At the r2SCAN level, Mg2Ti3Pt23 in P4/mmm shows a magnetic moment of 0.0 μB per atom.

At the r2SCAN level, the (10-1) surface of La4RhSn4 in C2/m shows a surface energy of 0.8 J/m².

At the r2SCAN level, TiPt2 in Immm shows a computed band gap of 0.0 eV.

At the r2SCAN+rVV10 level, Na$_7$AgSi$_8$O$_8$N$_8$ in P1, No. 1 shows a shear modulus of 68 GPa and a Young's modulus of 171 GPa.

According to r2SCAN, KNa$_{11}$BiNb$_3$O$_{16}$(11$\bar{1}$) surface in P1, No. 1 has a surface energy of 0.5 J/m².

According to HSE06, SrSbO$_3$ in P2$_1$/c, No. 14 has a computed band gap of 2.0 eV.

At the r2SCAN level, Sc$_5$GeNb$_{18}$S$_{36}$ in P312, No. 149 shows a magnetic moment of 0.0 μB per atom.

According to r2SCAN, Ti4Au8N3 in P-3m1 has a volume of 14 Å³ per atom.

At the r2SCAN level, PdIn$_3$ in Pnma, No. 62 shows a volume of 22 Å³ per atom.

At the r2SCAN level, the (102) surface of BaZn(CN2)2 in I-42d shows a surface energy of 0.6 J/m².

According to HSE06, Li2Mg3ZrO6 in C2/m has a volume of 10 Å³ per atom.

According to r2SCANh, RuSi$_{15}$C$_{16}$ in P3m1, No. 156 has a computed band gap of 1.5 eV.